Computed values

1. GaAlPAs (R3m): LDA harmonic mean of the directional hole effective masses 0.222 m_e
2. YSc₃Ga₃N₇ (I4mm), on the lattice of YSc3In3N7: PBE (remark: doubtful: a control may not isolate what it is meant to, or may not be quite as described) harmonic mean of the directional hole effective masses 0.369 m_e
3. HfGeO4 (Cmmm): PBEsol harmonic mean of the directional hole effective masses 1.650 m_e, Hill-averaged shear modulus G_H 115.8 GPa, VRH-averaged elastic modulus E 297.1 GPa, ν_H 0.283, longitudinal sound speed in the polycrystalline material 6.922 km s⁻¹
4. PbZnTe₂ (R3m): RPBE harmonic mean of the directional hole effective masses 0.437 m_e
5. columbite CaNb₂O₆, +1.5% biaxial strain in the (001) plane: LDA (remark: doubtful) harmonic mean of the directional hole effective masses 2.232 m_e
6. NaLaHfTiO6 (F-43m): LAK (remark: doubtful) harmonic mean of the directional hole effective masses 1.415 m_e
7. LaNbO₄ (I4₁/a): PBE (remark: doubtful) harmonic mean of the directional hole effective masses 2.230 m_e
8. W₂SSeTe₂ (P3m1), +3% biaxial strain in the (0001) plane, other dimensions held: GLLB-SC (remark: doubtful: the gap is so narrow that the bands may be inverted) harmonic mean of the directional hole effective masses 0.743 m_e
9. BaPbTi₂O₆ (P4/mmm), on the lattice of BaPbZr2O6: PBE (remark: doubtful) harmonic mean of the directional hole effective masses 1.680 m_e
10. ordered Hf₀.₅Zr₀.₅O₂ (Pc), +2.25% biaxial strain in the (010) plane: GLLB-SC harmonic mean of the directional hole effective masses 1.507 m_e
11. Na3AlP2 (C2/c), -4.5% biaxial strain in the (001) plane: r2SCAN harmonic mean of the directional hole effective masses 1.380 m_e, mean in-plane stress σ_∥ (positive = tensile) -2.700 GPa
12. HfGeSi₂O₈ (I4̄m2): PW91 harmonic mean of the directional hole effective masses 2.036 m_e
13. Sc₂Ge₂Te₅ (P3̄m1), at 4 GPa: PBE (remark: doubtful: the gap is so narrow that the bands may be inverted) harmonic mean of the directional hole effective masses 0.297 m_e
14. Mo₂SSe₂Te (P3m1): WC harmonic mean of the directional hole effective masses 0.920 m_e
15. Al4PAsSb2 (Cm), +2% biaxial strain in the (100) plane, other dimensions held: PBEsol (remark: doubtful: the gap is so narrow that the bands may be inverted) harmonic mean of the directional hole effective masses 0.187 m_e
16. CsGaTe₂ (C2/c), -3% biaxial strain in the (010) plane, other dimensions held: PBEsol (remark: doubtful) harmonic mean of the directional hole effective masses 0.660 m_e
17. rock salt AgBr (Fm3̄m), +1% biaxial strain in the (111) plane, other dimensions held: AM05 (remark: doubtful) harmonic mean of the directional hole effective masses 0.551 m_e [experimental value: unstrained AgBr (Fm-3m): hole mass 1.71 m_e (single crystal, polaron mass; one of two values from band anisotropy, cyclotron resonance)]
18. Pb₂TiSnO₆ (Pmm2), +1% uniaxial strain along [100]: r2SCAN harmonic mean of the directional hole effective masses 0.599 m_e, strain-induced change in total energy 0.781 meV atom⁻¹, longitudinal stress in uniaxial tension (+) or compression (−) 1.890 GPa
19. ScCu2GaO4 (P-3m1): mBJ (remark: doubtful) harmonic mean of the directional hole effective masses 1.665 m_e
20. Be₃ZnO₄ (Amm2), +3.6% shear strain between [001] and [010]: PBEsol harmonic mean of the directional hole effective masses 1.325 m_e, strain-induced change in total energy 1.731 meV atom⁻¹, tangential stress 1.831 GPa
21. RbSn₂As₃O₁₂ (R3̄): MS2 (remark: doubtful) harmonic mean of the directional hole effective masses 4.867 m_e
22. AlIn₄GaTe₃Se₃, 2D sheet, -1.5% biaxial strain in its plane: r2SCAN (remark: doubtful) harmonic mean of the directional hole effective masses 3.151 m_e
23. β-Si3N4 (P63/m): PBE+D3(BJ) harmonic mean of the directional hole effective masses 1.037 m_e
24. Al4AsP3 (P-43m): r2SCAN harmonic mean of the directional hole effective masses 0.331 m_e